LDA run on TaCoNiAl5 (Pmm2) finished: density of states within about 0.2 eV of the Fermi level = 0.473 states/eV per atom
PBEsol+SOC run on Mn2CuPb (F-43m) finished: density of states within about 0.2 eV of the Fermi level = 0.533 states/eV per atom, largest spin moment on one atom = 3.424 μB, largest orbital moment on one atom, in size = 0.051 μB
r²SCAN+rVV10 run on CrWN2 (Pmm2), +1.6% biaxial strain in the (001) plane finished: density of states within about 0.2 eV of the Fermi level = 0.671 states/eV per atom, mean Fermi velocity = 3.203 10⁵ m/s
r2SCAN run on Fe5Sn (P-3m1), -1.5% biaxial strain in the (0001) plane finished: density of states within about 0.2 eV of the Fermi level = 0.548 states/eV per atom, spin polarisation near the Fermi level = -36.79 %, largest spin moment on one atom = 2.836 μB, energy relative to the unstrained cell = 7.328 meV/atom, mean in-plane stress, positive in tension = -5.547 GPa